- stumpflite (PtSb): DFT-r2SCAN density of states within about 0.2 eV of the Fermi energy 0.449 states/eV per atom, average vF 8.003 10⁵ m/s
- HfMoN2 (space group P-6m2), -2% biaxial strain in the (0001) plane: BLYP density of states within about 0.2 eV of the Fermi energy 0.588 states/eV per atom
- Ni2Pt2CoSi4 (space group P3m1), +0.5% uniaxial strain along [0001]: DFT (LDA) density of states within about 0.2 eV of the Fermi energy 0.485 states/eV per atom, E(ε) − E(0) 0.216 meV atom⁻¹, uniaxial stress (tension positive) 0.987 GPa
- WTiC (space group R3m): vdW-DF density of states within about 0.2 eV of the Fermi energy 0.712 states/eV per atom, average vF 2.575 10⁵ m/s
- Au (space group Fm-3m): LDA (VWN) density of states within about 0.2 eV of the Fermi energy 0.285 states/eV per atom, average vF 13.32 10⁵ m/s
- TaNbVN3 (space group P-6): revTPSS (remark: doubtful: the k-mesh, or the interpolation on it, may be too coarse) density of states within about 0.2 eV of the Fermi energy 0.213 states/eV per atom
- Ga2SnCdLi2 (space group R3m): DFT (LDA) density of states within about 0.2 eV of the Fermi energy 0.359 states/eV per atom
- LiNbO3-type FeTiO3: DFT-PBEsol density of states within about 0.2 eV of the Fermi energy 0.423 states/eV per atom, spin polarization ratio near the Fermi energy -99.91 %, maximum site-projected spin moment 3.595 μ_B [expt.: FeTiO3 (ilmenite, R-3): ordered moment 4 μB (for Fe)]
- MoRuN2 (space group P-6m2), on the lattice of TiMoN2: PBE+D2 density of states within about 0.2 eV of the Fermi energy 0.810 states/eV per atom, average vF 3.261 10⁵ m/s
- V2TaNbSi4 (space group Pmmm): DFT-PBEsol density of states within about 0.2 eV of the Fermi energy 0.592 states/eV per atom
- NaAsTe2 (space group P4/mbm), at 1.5 GPa: optB88-vdW density of states within about 0.2 eV of the Fermi energy 0.623 states/eV per atom
- Sn2In3Ag3 (space group Pmm2): DFT-PBEsol density of states within about 0.2 eV of the Fermi energy 0.361 states/eV per atom
- HfSi3C2Ge2 (space group P3m1), at 12 GPa: PW91 density of states within about 0.2 eV of the Fermi energy 0.248 states/eV per atom
- AlB2 (space group P6/mmm), +1.5% biaxial strain in the (10-10) plane: rSCAN density of states within about 0.2 eV of the Fermi energy 0.120 states/eV per atom, E(ε) − E(0) 5.445 meV atom⁻¹, average in-plane stress (tensile positive) 6.829 GPa
- La2NP (space group R-3m), -1.5% biaxial strain in the (0001) plane: DFT-PBEsol (remark: doubtful) density of states within about 0.2 eV of the Fermi energy 0.160 states/eV per atom
- Ti3Hf2SiCN3 (space group Imm2): DFT-r2SCAN density of states within about 0.2 eV of the Fermi energy 0.396 states/eV per atom